Computed values

With PBEsol on r2SCAN geometries, we obtain for vacancy-mediated migration of rhenium in titanium boride TiB₂ [P6/mmm] (Ti-site substitutional–vacancy pair, vacancy also on the Ti site) (remark: not checked against measurements; activation energies built on it missed their lab check) a migration barrier (within the (001) plane) of 7.31 eV, a upper bound on the migration barrier (in all three dimensions) of 9.27 eV and a top of the highest hop in which the guest moves (above the lowest guest-vacancy pair) of 7.31 eV.
With DFT (r2SCAN), we obtain for S on Te's site at the Cd core of the 30° Shockley partial in cadmium telluride CdTe [F-43m] (Burgers vector 1/6⟨112⟩, line along ⟨110⟩, glide plane (111), core structure: glide set, unreconstructed, one defect per 18.5 Å of line) (remark: this method missed its lab check in Si) a binding energy to the dislocation (positive if they attract, charge 0) of 0.13 eV.
With rev-vdW-DF2, we obtain for Cu(CF3C(O)CC(CF3)O)(vtms) adsorbed on Al/Cu-terminated η2-CuAl(001) (axes b < c < a) (vtms: vinyltrimethylsilane, SiC5H12) (remark: this method missed its lab check) a formation energy (against Cu(s), CH4(g), SiH4(g), H2O(g), HF(g) and H2(g)) of 10.50 eV.
Calculations on the surface reaction Rh(acac)(CO)₂* -> Rh(acac)(CO)* + CO* on the (111) surface of Rh precovered with 5.1 C₂H₅ per nm² (1.57 nm² cell, acac: acetylacetonate) with rev-vdW-DF2 yield a Rh-C distance in the transition state (breaking bond) of 2.58 Å, a magnitude of the transition state's imaginary frequency (rigid slab) of 226 cm-1, a net Bader charge on the adsorbate in the transition state of -0.50 e and a zero-point correction to the forward barrier of -0.02 eV.
With ωB97M-V/SMD//B3LYP-D4, we obtain for the aqueous oxidation of the Si-As bond of SiH2(OH)-AsH2 (a cluster model of arsenic-doped silicon) by ClO⁻ (extra explicit H2O: 3, etchant: 1 mol/L, mechanism: one-step oxidation) (remark: this method missed its lab check; the change with temperature is unreliable; only the oxidant's O transfer was searched, and its Cl transfer may be much faster) a Gibbs energy barrier at 80 °C (largest rise from the reactants or any minimum reached first) of 46.3 kJ/mol and a log10 of the Eyring rate per bond in s⁻¹ (80 °C, 1 mol/L of etchant) of 6.0.
Calculations on an ordered monolayer of the phosphonic acid C11H25O4P (R-PO(OH)2 → RPO3H* + ½ H2, R = 11-hydroxyundecyl) on pristine Ni(111) (surface density 3.21 molecules per nm², 1 in each cell) with BEEF-vdW on rev-vdW-DF2 geometries (remark: not checked against measurements) yield a reaction energy per molecule (from the uncoated surface and the gas, negative if favourable) of -1.81 eV and a work function of the uncoated surface of 5.28 eV.
With hybrid DFT (HSE06), we obtain for interstitial H near the interface of Hf0.5Zr0.5O2/SiO2 on Si(001) (0.7 Å into the amorphous SiO2 from interface 1, the upper (001) face of Si against SiO2, bonded to 2 Si at charge +1, bonded to 1 Si at charge -1) (remark: one site in one model; its depth differs with its charge) a net spin moment (charge state -1) of 0.00 μB, a length of the H atom's shortest bond, to Si (charge state -1) of 1.449 Å and an intrinsic atomic orbital (IAO) charge of the H atom (charge state -1) of -0.18 e.
Calculations on S on O's site next to Ta on Hf's site in monoclinic HfO2 [P21/c] (charge -1, spin 1, on the O site with 3 Hf at a mean 2.08 Å, about C1 symmetry, nucleus: O with 3 Hf at 2.12 to 2.24 Å and 1 Ta at 2.24 Å, 2.24 Å from the atom with the most spin) with DD-PBE0 on HSE06 geometries yield an isotropic ¹⁷O hyperfine coupling a of 1.19 MHz, an axial ¹⁷O hyperfine coupling b (A∥ = a + 2b) of -1.94 MHz, a quadrupole coupling eQVzz/h of ¹⁷O of -1.65 MHz and a net spin on the atom (in its Voronoi cell) of 0.069 electrons.
Calculations on interstitial O near the Al₂O₃/As-terminated In₀.₅Ga₀.₅As(001) interface (5.2 Å into the amorphous Al2O3 from interface 2, the lower As-terminated (001) face of In0.5Ga0.5As against Al2O3, bonded to 3 Al at charge -2) with hybrid DFT (HSE06) (remark: one site in one model; shallow levels aren't counted) yield a stable charge across the gap of In0.5Ga0.5As of -2 e.
Calculations on the reaction O-CrO2Cl* + H2O → O-CrO2(OH)* + HCl (co-reactant's ligand exchange; following O-H* + CrO2Cl2 → O-CrO2Cl* + HCl; the grafted Cr is bonded to one O of the surface) on α-cristobalite SiO2(101) with 4.9 single silanols per nm² (1.63 nm² cell) with transition-state theory on RPBE//r2SCAN+rVV10 (remark: r2SCAN+rVV10 missed its lab check on barriers; this method's largest rise lies between other states) yield a log10 of the rate of crossing the barrier in s⁻¹ (from the gas at 1 Torr, per free site, 100 °C) of -6.6, a log10 of the rate of crossing the barrier in s⁻¹ (from the gas at 1 Torr, per free site, 200 °C) of -4.7, a log10 of the rate of crossing the barrier in s⁻¹ (from the gas at 1 Torr, per free site, 300 °C) of -3.4, a log10 of the rate of crossing the barrier in s⁻¹ (from the gas at 1 Torr, per free site, 400 °C) of -2.4, a log10 of the rate constant of crossing the barrier in s⁻¹ (from the adsorbed state, 100 °C) of 0.5 and a log10 of the rate constant of crossing the barrier in s⁻¹ (from the adsorbed state, 200 °C) of 3.2.
Calculations on the surface reaction SiH₃Cl* → SiH₃* + Cl* on silicon-terminated NiSi₂(111) precovered with 1.7 PF₃/nm² (slab cell with a surface area of 1.15 nm²) with harmonic transition-state theory on RPBE//rev-vdW-DF2 (remark: any barrier to entering the layer is left out; only an estimate, as no saddle converged) yield a log10 of the reaction probability per collision from the gas (300 °C, if the layer doesn't block it) of -11.0.
With harmonic transition-state theory on r2SCAN+rVV10//rev-vdW-DF2, we obtain for the dissociation of CH₄* into CH₃* and H* on the Si-terminated NbSi₂(10-12) surface precovered with 15.6 Si atoms/nm² (slab cell with a surface area of 1.53 nm²) (remark: the same calculation in rev-vdW-DF2 missed its lab check on clean surfaces' barriers; an adsorbed state may be short-lived; the layer has a lower arrangement that the search missed; the layer is metastable; may be too fast, as any rise to the separated fragments isn't counted) a log10 of the forward rate constant in s⁻¹ (200 °C) of -8.8, a log10 of the forward rate constant in s⁻¹ (300 °C) of -5.5 and a log10 of the forward rate constant in s⁻¹ (400 °C) of -3.2.
Calculations on an O atom (bonded to 1 In and 2 Zn; 3.71 Å from the defect) at interstitial H (charge -1; as H on metal; nearest metals Ga at 1.6 Å, In at 2.1 Å, In at 2.9 Å, Zn at 3.4 Å and Ga at 3.7 Å) in In-Ga-Zn oxide (amorphous, 2:1:3 metal atomic ratio) with DFT (r2SCAN) (remark: such values missed their lab check; a learned potential made the glass; usually not the lowest form at this charge; includes a lasting rearrangement of the glass) yield a quadrupole coupling C_Q of ¹⁷O of 5.45 MHz and a field-gradient asymmetry η of 0.85.
With DFT (r2SCAN), we obtain for an O vacancy near the interface between monoclinic HfO₂(001) and amorphous SiO₂, HfO₂ on top (interface 1, 2.5 Å deep in the monoclinic HfO₂) (remark: one site in one model; a metastable level in HSE06; the same calculation in HSE06 missed its lab check) a transition level above valence band of monoclinic HfO2 (+2/+1) of 2.81 eV and a transition level above valence band of monoclinic HfO2 (+1/0) of 2.75 eV.
Calculations on the (Nb_Sn–V_Sn) defect complex in rutile SnO₂ (minimum-energy configuration at every charge state) with DD-r2SCAN (remark: not checked against measurements) yield a lowest principal value of the elastic dipole (positive if it expands the crystal) (charge -3, Fermi level at the valence band top) of 5.2 eV, a middle principal value of the elastic dipole (positive if it expands the crystal) (charge -3, Fermi level at the valence band top) of 11.0 eV and a highest principal value of the elastic dipole (positive if it expands the crystal) (charge -3, Fermi level at the valence band top) of 13.2 eV.
Calculations on the (Cl_O–Mg_Zr) defect complex in m-ZrO₂ (charge -2, spin 1/2, on the O site with 3 Zr at a mean 2.09 Å, about C1 symmetry, nucleus: Cl with 1 Mg at 2.35 Å and 2 Zr at 2.48 to 2.53 Å, part of the defect, 2.48 Å from the atom with the most spin) with hybrid DFT (HSE06) yield a quadrupole coupling eQVzz/h of ³⁵Cl of 9.87 MHz, a field-gradient asymmetry η of 0.52, a net spin on the atom (in its Voronoi cell) of 0.011 electrons, a net p spin on the atom (in its PAW sphere) of -0.001 electrons and a net d spin on the atom (in its PAW sphere) of 0.002 electrons.
With DFT (r2SCAN), we obtain for the point defect S_Ru in B2 RuAl [Pm-3m] (remark: not checked against measurements) a relaxation volume of 5.3 Å³, a slope of the formation energy with tensile biaxial strain in the (001) plane of -79 meV/% and a slope of the formation energy with tensile strain under uniaxial stress along [100] of -27 meV/%.
With ωB97M-V//ωB97X-D3(BJ), we obtain for the reactant complex of the gas-phase protolysis Ta(OH)I4 + H2O → Ta(OH)2I3 + HI (singlet) (remark: not checked against measurements) an enthalpy at 298 K relative to the separated reactants of -77.5 kJ/mol.
With DFT (r2SCAN), we obtain for interstitial O near the interface of SiO2 on Si0.75Ge0.25(110) strained to Si (0.3 Å into the Si0.75Ge0.25 from interface 1, bonded to 2 Si at charge 0, bonded to 2 Si at charge -2) (remark: one site in one model; its rebonding leaves an atom further out short of a bond; the same calculation in HSE06 missed its lab check) an effective correlation energy U (charge -1) of -2.84 eV.
Calculations on an O vacancy near the interface of HfO2/SiO2 on Si(001) (0.1 Å into the amorphous HfO2 from interface 3, the second interface of SiO2 with HfO2, at a site bonded to 2 Hf + 1 Si) with TASK (remark: one site in one model; one charge is only metastable; a lower structure may be missing; the same calculation in HSE06 missed its lab check) yield a transition level above valence band of Si (+2/0) of -0.07 eV.
Calculations on the point defect Fᵢ in vanadium carbide VC [Fm-3m] (most stable configuration, F on the site of a displaced C atom, 6 V and 4 C neighboring F, host C left off lattice positions, relative to F₂ gas) with DFT (r2SCAN) (remark: not checked against measurements; run without spin, though r2SCAN would give the crystal moments) yield a solution energy (without zero-point energy) of -0.11 eV and a solution energy (with zero-point energy) of -0.09 eV.
Calculations on OH⁻-mediated In–P bond scission in the InP model cluster In(OH)₂(H₂O)-PH₂ in water (1 further explicit water, etchant at 1 mol/L, a second alternative to the lowest path found, hydrolysis) with ωB97M-V/SMD//B3LYP-D4 (remark: this method missed its lab check; the metal has fewer neighbors than in many solids, so may react far more easily than its film; the metal may hold too few waters; with so few waters the barrier may be far off; ωB97M-V's barriers on metals are below measured ones) yield a Gibbs energy barrier at 25 °C (largest rise from the reactants or any minimum reached first) of 122.8 kJ/mol.
Calculations on an O atom (bonded to 3 In and 1 Ga at 2.12 to 2.23 Å) in amorphous In-Ga oxide (In:Ga = 3:1) (defect-free, quenched sample 7) with LAK on r2SCAN geometries (remark: such values missed their lab check; a learned potential made the glass) yield a quadrupole coupling C_Q of ¹⁷O of -2.30 MHz.
Calculations on the point defect Pb_In in ordered In₀.₂₅Al₀.₇₅As [P-43m] (chemically ordered alloy) with DD-RSH-CAM (remark: this method missed its lab check on levels) yield a zero phonon line (hole capture at charge 0) of 1.63 eV, a relaxation energy (hole capture at charge 0) of 0.18 eV, a mean phonon energy (hole capture at charge 0) of 30 meV, a lower bound on the Huang Rhys factor (hole capture at charge 0) of 6.1, a classical barrier to nonradiative capture (hole capture at charge 0) of 2.88 eV and an emission peak if radiative (hole capture at charge 0) of 1.45 eV.